Computed values

r²SCAN predicts that copper replacing silicon in zinc-blende GeSi (ordered alloy, lowest-energy configuration for each charge state) (remark: the spin is unsure; not checked against measurements) has a lowest principal value of the elastic dipole (positive if it expands the crystal) (charge 0) of -3.4 eV, a middle principal value of the elastic dipole (positive if it expands the crystal) (charge 0) of -0.4 eV and a highest principal value of the elastic dipole (positive if it expands the crystal) (charge 0) of 1.6 eV.
DD-r2SCAN predicts that sulfur replacing nitrogen in beta-N4Si3 (minimum-energy configuration at every charge state) (remark: not checked against measurements) has a lowest principal value of the elastic dipole (positive if it expands the crystal) (charge +1, Fermi level at the valence band top) of 10.3 eV, a middle principal value of the elastic dipole (positive if it expands the crystal) (charge +1, Fermi level at the valence band top) of 23.4 eV and a highest principal value of the elastic dipole (positive if it expands the crystal) (charge +1, Fermi level at the valence band top) of 23.4 eV.
HSE gives the copper–carbon complex (Cu_i–C_Si) in alpha-quartz O2Si (minimum-energy configuration at every charge state) (remark: the supercell may bias an open shell's anisotropy; not checked against measurements) a lowest principal value of the elastic dipole (positive if it expands the crystal) (charge +2, Fermi level at the valence band top) of -8.7 eV, a middle principal value of the elastic dipole (positive if it expands the crystal) (charge +2, Fermi level at the valence band top) of -6.8 eV and a highest principal value of the elastic dipole (positive if it expands the crystal) (charge +2, Fermi level at the valence band top) of 6.8 eV.
DD-r2SCAN predicts that interstitial Si in 4H-SiC in P63mc (in its lowest form at each charge) (remark: not checked against measurements) has a lowest principal value of the elastic dipole (positive if it expands the crystal) (charge 0) of 8.8 eV, a middle principal value of the elastic dipole (positive if it expands the crystal) (charge 0) of 17.9 eV and a highest principal value of the elastic dipole (positive if it expands the crystal) (charge 0) of 39.6 eV.
DD-r2SCAN gives Mn on Hf's site in HfZrO4 in Pc (an ordered alloy, in its lowest form at each charge) (remark: the supercell may bias an open shell's anisotropy; not checked against measurements) a lowest principal value of the elastic dipole (positive if it expands the crystal) (charge 0) of -11.3 eV, a middle principal value of the elastic dipole (positive if it expands the crystal) (charge 0) of -5.7 eV and a highest principal value of the elastic dipole (positive if it expands the crystal) (charge 0) of 2.6 eV.
DD-r2SCAN predicts that interstitial hydrogen in O4SiZr in I41/amd (minimum-energy configuration at every charge state) (remark: not checked against measurements) has a lowest principal value of the elastic dipole (positive if it expands the crystal) (charge -1, Fermi level at the valence band top) of -3.0 eV, a middle principal value of the elastic dipole (positive if it expands the crystal) (charge -1, Fermi level at the valence band top) of 4.3 eV and a highest principal value of the elastic dipole (positive if it expands the crystal) (charge -1, Fermi level at the valence band top) of 13.8 eV.
DD-r2SCAN gives phosphorus replacing silicon in zircon-type HfO4Si (minimum-energy configuration at every charge state) (remark: not checked against measurements) a lowest principal value of the elastic dipole (positive if it expands the crystal) (charge +1, Fermi level at the valence band top) of -6.0 eV, a middle principal value of the elastic dipole (positive if it expands the crystal) (charge +1, Fermi level at the valence band top) of -1.8 eV and a highest principal value of the elastic dipole (positive if it expands the crystal) (charge +1, Fermi level at the valence band top) of -1.8 eV.
DD-r2SCAN gives rhenium replacing gallium in GaInO4Zn in P2/m (ordered cation distribution, stable (not metastable) configuration for each charge state) (remark: the supercell may bias an open shell's anisotropy; not checked against measurements) a lowest principal value of the elastic dipole (positive if it expands the crystal) (charge +3, Fermi level at the valence band top) of 9.6 eV, a middle principal value of the elastic dipole (positive if it expands the crystal) (charge +3, Fermi level at the valence band top) of 13.7 eV and a highest principal value of the elastic dipole (positive if it expands the crystal) (charge +3, Fermi level at the valence band top) of 24.7 eV.
r²SCAN gives the vacancy–nitrogen complex (V_P–N_P) in zinc-blende GaP in F-43m (minimum-energy configuration at every charge state) (remark: not checked against measurements) a lowest principal value of the elastic dipole (positive if it expands the crystal) (charge +1, Fermi level at the valence band top) of -21.4 eV, a middle principal value of the elastic dipole (positive if it expands the crystal) (charge +1, Fermi level at the valence band top) of -14.6 eV and a highest principal value of the elastic dipole (positive if it expands the crystal) (charge +1, Fermi level at the valence band top) of -8.6 eV.
HSE predicts that the vacancy–nitrogen complex (V_O–N_O) in rhombohedral AlLaO3 (at the lowest point of the migration energy curve) (remark: rough, as the host's stress is far from linear; a rival form or path lies close; not checked against measurements) has a lowest principal value of the elastic dipole (positive if it expands the crystal) (charge +1, Fermi level at the valence band top) of -1.8 eV, a middle principal value of the elastic dipole (positive if it expands the crystal) (charge +1, Fermi level at the valence band top) of 2.8 eV and a highest principal value of the elastic dipole (positive if it expands the crystal) (charge +1, Fermi level at the valence band top) of 4.9 eV.
r²SCAN gives As on Si's site next to interstitial C in diamond cubic Si in Fd-3m (in its lowest form at each charge) a lowest principal value of the elastic dipole (positive if it expands the crystal) (charge +1, Fermi level at the valence band top) of -3.9 eV, a middle principal value of the elastic dipole (positive if it expands the crystal) (charge +1, Fermi level at the valence band top) of 5.8 eV and a highest principal value of the elastic dipole (positive if it expands the crystal) (charge +1, Fermi level at the valence band top) of 16.7 eV.
HSE gives osmium replacing hafnium in monoclinic HfO2 (minimum-energy configuration at every charge state) (remark: the supercell may bias an open shell's anisotropy; not checked against measurements) a lowest principal value of the elastic dipole (positive if it expands the crystal) (charge -1, Fermi level at the valence band top) of -5.2 eV, a middle principal value of the elastic dipole (positive if it expands the crystal) (charge -1, Fermi level at the valence band top) of -0.2 eV and a highest principal value of the elastic dipole (positive if it expands the crystal) (charge -1, Fermi level at the valence band top) of 4.4 eV.